Simulation summary

hydroxylated α-cristobalite SiO₂(101) (single silanols, 4.9 OH/nm²), O atom (bonded to C and Ti; one of 4 alike) of intact adsorbed Ti(OEt)4, coverage 0.61 per nm² by PBEsol ΔSCF on r2SCAN+rVV10 geometries (remark: not checked against measurements) → core-level O 1s binding-energy shift (relative to O bonded to C and Ti in gaseous Ti(OEt)4) 0.05 eV
clean Ge(001)-(2×1), reaction In (adatom) + Ge (top layer) → In (top layer) + Ge (adatom) (an adatom's exchange into the top layer), 2.56 nm² cell by RPBE//r2SCAN+rVV10 (remark: not checked against measurements) → energy change of the reaction 0.54 eV
In-Zn-O in the amorphous phase (In:Zn at. ratio 1:3), O atom (neighbours Zn at 2.01 Å (which has 4 O), Zn at 2.04 Å (3 O), Zn at 2.05 Å (4 O), Zn at 2.10 Å (4 O), Zn at 2.44 Å (5 O); 3.21 Å from the defect) at an O vacancy with one H 2.2 Å away (charge -1; as H on metal; the missing O was bonded to 1 In and 3 Zn; the metals nearest to the vacant site are Zn at 1.6 Å, In at 1.9 Å, Zn at 2.1 Å, Zn at 2.2 Å and Zn at 3.2 Å) by r2SCAN ΔSCF (remark: not checked against measurements; a learned potential made the glass; the structure isn't a minimum in HSE06; it may ionize in a larger cell; metals trap two of the electrons, and in HSE06 such forms are almost never as stable as charge +1; without the cell's charged background, about 0.2 eV higher per unit of positive charge) → O 1s XPS binding energy shift vs. the mean over O atoms in the defect-free film -0.47 eV
clean Pd(111) single-crystal surface, ordered monolayer of the phosphonic acid C6H7O3P (R-PO(OH)2 → RPO3H* + ½ H2, R = phenyl), 5.09 molecules per nm², 2 per cell by rev-vdW-DF2 (remark: this kind of calculation missed its lab check; r2SCAN+rVV10's magnetism here may be an artefact; such changes were mostly too negative; without spin, though the layer may be magnetic) → ΔWF upon coating -1.95 eV
clean Ir(111) single-crystal surface, ordered monolayer of the phosphonic acid C6H7O3P (R-PO(OH)2 → RPO3H* + ½ H2, R = phenyl), 5.24 molecules per nm², 2 per cell by rev-vdW-DF2 (remark: this kind of calculation missed its lab check; such tilts were far too large) → average tilt of the tails away from the perpendicular to the surface 7.5 degrees
pristine (-111) facet of m-ZrO₂, Si atom (bonded to 3 Cl and Si) of intact adsorbed Si2Cl6, coverage 0.75 per nm² by r2SCAN ΔSCF on r2SCAN+rVV10 geometries (remark: not checked against measurements; at best metastable, as a reacted form is lower) → chemical shift ΔE_b of the silicon 2p3/2 binding energy relative to silicon bonded to 3 chlorine atoms and to silicon in Si₂Cl₆ vapour -1.68 eV, initial-state contribution to the Si 2p3/2 core-level shift relative to Si bonded to 3 Cl and Si in gas-phase Si₂Cl₆ -0.56 eV, Si 2p3/2 BE shift due to final-state effects (ref. Si bound to 3 Cl and Si in Si₂Cl₆ vapour) -1.12 eV
gaseous La(NH2)(NMe2)2, name: amidobis(dimethylamido)lanthanum by r2SCAN-D4//ωB97X-D3(BJ) (remark: not checked against measurements) → IE_v 6.51 eV, adiabatic ionization energy 6.38 eV, electron affinity at the fixed neutral geometry 0.27 eV, electron affinity E(optimized neutral) − E(optimized anion) 0.36 eV, vertical detachment energy (VDE) of the anion 0.48 eV
the (30-34)[1-210] symmetric tilt grain boundary in hcp Hf by r2SCAN + Landauer transport (remark: this method missed its lab check; may not be converged) → specific resistance 2.94 fΩ m², electron reflection coefficient R (mean) 61.0 %, Landauer conductance per unit area 0.2078 ×10¹⁵ S/m²
clean Al(111) single-crystal surface, ordered monolayer of the carboxylic acid C9H18O2 (R-COOH → RCOO* + ½ H2, R = octyl), 3.63 molecules per nm², 1 per cell by rev-vdW-DF2 (remark: this kind of calculation missed its lab check) → monolayer thickness (top atom of the uncoated surface to top atom of the molecules, excluding H) 9.2 Å
single WSe₂ sheet, one impact of a neutral 5 eV H atom, incident along the normal, aimed at a point 0.1 Å from the highest W atom, on a line that passes 1.84 Å from Se at the top and 1.87 Å from Se at the top, slab at 0 K by r2SCAN molecular dynamics (remark: the error in the total energy is over a tenth of the energy lost; one trajectory, not a mean) → final E_k(remaining atoms) at t = 88 fs 0.09 eV, ΔE_pot at end of run (88 fs) 0.06 eV, final energy loss to the surrounding solid through damping after 88 fs 0.00 eV
Be_Ti in a-TiSi, mean over sites by r2SCAN (remark: not checked against measurements; a learned potential made the glass; some hops end in hardly any well; sites were chosen for an easy hop of the host's atom) → migration barrier into a neighboring Ti vacancy 0.28 eV
B atom in an interstitial site at the Σ5 (310) symmetric tilt grain boundary with tilt axis [001] in fluorite NiSi₂, one solute atom per 0.92 nm² by RPBE (remark: not checked against measurements; on the faces it's nearly two separate defects; the fracture surfaces are metastable; the cut leaves faces that lie above the crystal's plain ones) → solute-induced change in the work of separation per solute atom in the Rice-Wang model, solute staying where cleavage leaves it (negative = embrittling) 0.19 eV
gaseous AlCpCl2, name: dichloro(cyclopentadienyl)aluminium by binary-encounter-Bethe (BEB) theory on G0W0 levels//ωB97X-D3(BJ) (remark: this method missed its lab check) → peak value of the total electron ionisation cross-section Q_ion 21.0 Å²
interfacial Sn in the Ir(111)/Si₃N₄(0001) coincidence interface (beta polymorph of Si₃N₄), one solute atom per 1.60 nm², matched at 25:3 surface cells, rotated by 30°, Si3N4 strained by 3.2% and 3.2% by r2SCAN (remark: this method missed its lab check; an idealized interface, with no sites tried inside the Si3N4; the fracture surfaces are metastable; includes a transfer of charge that parted faces wouldn't have) → Rice-Wang ΔW_sep per solute, solute retained on the cleaved Si₃N₄ surface (< 0 embrittling) 0.65 eV, change in work of separation per unit area, solute on the Si₃N₄ fracture surface 0.07 J/m²
non-crystalline In–Ga–Zn oxide with [In]:[Ga]:[Zn] = 3:1:1, O atom (bonded to 1 In and 2 Ga; 2.73 Å from the defect) at an O vacancy with one H 3.4 Å away (charge -1; as H on metal; the missing O was bonded to 2 In, 1 Ga and 1 Zn; the metals nearest to the vacant site are In at 1.9 Å, In at 1.9 Å, In at 2.5 Å, Zn at 2.5 Å and Ga at 3.3 Å) by LAK on r2SCAN geometries (remark: such values missed their lab check; a learned potential made the glass; metals trap two of the electrons, and in HSE06 such forms are almost never as stable as charge +1) → ¹⁷O quadrupole coupling constant (C_Q) 4.66 MHz
AlN(10-10) passivated with one NH₂ group per top-layer Al and one H atom per top-layer N, reaction N-H* + N-Ti(NH2)3* → (N)2Ti(NH2)2* + NH3 (condensation; following N-H* + TiCl4 → N-TiCl3* + HCl and then N-TiCl3* + NH3 → N-TiCl2(NH2)* + HCl and then N-TiCl2(NH2)* + NH3 → N-TiCl(NH2)2* + HCl and then N-TiCl(NH2)2* + NH3 → N-Ti(NH2)3* + HCl; the grafted Ti is bonded to one NH and one NH2 of the surface), 0.93 nm² cell by rev-vdW-DF2//r2SCAN+rVV10 (remark: not checked against measurements) → E_a 0.39 eV, reverse barrier height measured from the adsorbed product state 0.48 eV
rutile germania, nitrogen–silicon defect pair (NO–SiGe), charge 0, spin 1/2, about C2v symmetry, nucleus: O with 1 Si at 1.80 Å and 2 Ge at 1.89 to 1.93 Å, 2.58 Å from the atom with the most spin, mean of 4 alike by HSE06 → smallest-magnitude principal value of the ¹⁷O hyperfine tensor -0.49 MHz, ¹⁷O principal hyperfine coupling constant (middle by magnitude) -0.65 MHz, ¹⁷O HFC principal value A_ii (greatest in magnitude) -9.96 MHz, core-polarisation term of the isotropic ¹⁷O HFCC 2.22 MHz
solution-phase oxidation of the Ge-Ge linkage of GeH(GeH₃)₂-GeH₃ (a molecular cluster representing germanium) by CH3C(O)OOH together with HF in water, 3 further explicit waters, etchant at 1 mol/L, its parts already together, one-step oxidation by PBE0-D3(BJ)/SMD//B3LYP-D4 (remark: this method missed its lab check; B3LYP-D4 and ωB97M-V disagree, so the saddle may be misplaced; ωB97M-V's barriers for Ge and SiGe are far above those from measured etch rates) → ΔG‡ at 25 °C (maximum rise in G from the reactants or any prior minimum) 126.9 kJ/mol, lg(k/s⁻¹) per bond from Eyring theory at 25 °C and c(preassociated etchant) = 1 mol/L -9.4
the gas-phase ligand exchange VOCl3 + SiH2Cl2 → VH(O)Cl2 + SiHCl3 by r2SCAN-D4//ωB97X-D3(BJ) (remark: not checked against measurements) → enthalpy of the singlet transition state relative to the separated reactants at 298 K 92.4 kJ/mol
rhodium metal (Rh) [Fm-3m], randomly placed Sb atoms on Rh sites, 2.9 per 100 lattice sites by PBEsol → g(E_F), electronic density of states per atom at the Fermi level 1.2 states/(eV atom)
homogeneous gas-phase protolytic reaction between Si(CH₃)₃(OH) and H₂O producing Si(CH₃)₂(OH)₂ and CH₄ by PBE0-D3(BJ)//ωB97X-D3(BJ) → enthalpy change of the reaction at 298 K -109.5 kJ/mol
P atom replacing Si at the coincident-lattice interface between orthorhombic Pnma NiSi(010) and two graphene layers, one solute atom per 1.13 nm², matched at 4:21 surface cells, rotated by 12.6°, graphene strained by 2.4% and 1% by r2SCAN+rVV10 (remark: the same calculation in r2SCAN missed its lab check; an idealized interface, with no sites tried inside the graphene) → Rice-Wang ΔW_sep per solute, solute retained on the cleaved NiSi surface (< 0 embrittling) 0.02 eV, change in work of separation per unit area, solute on the NiSi fracture surface 0.00 J/m²
tungsten (W) [Im-3m], free-standing 1.12 nm thick (110) film, 5 atomic layers, with 7 N atoms/nm² adsorbed in an ordered layer on the top face, 300 K, current along [001] by PBEsol + non-self-consistent spin-orbit coupling on rescaled r2SCAN geometries (remark: not checked against measurements) → G_ball/W 11.3 G₀/nm, ballistic conductance per unit cross-sectional area 0.787 ×10¹⁵ S/m², conductance per unit cross section relative to bulk in the ballistic limit 0.884, σ/σ_bulk (same constant τ) 0.616, ballistic conductance normalized to the clean-film value in the same crystallographic direction 0.701
reactant complex of the gas-phase oxidative addition Cu(acac) + SiH2Cl2 → CuH(SiHCl2)(acac), singlet; acac: acetylacetonate by PW6B95-D3(BJ)//ωB97X-D3(BJ) (remark: not checked against measurements) → relative enthalpy ΔH at 298 K (isolated reactants taken as zero) -70.7 kJ/mol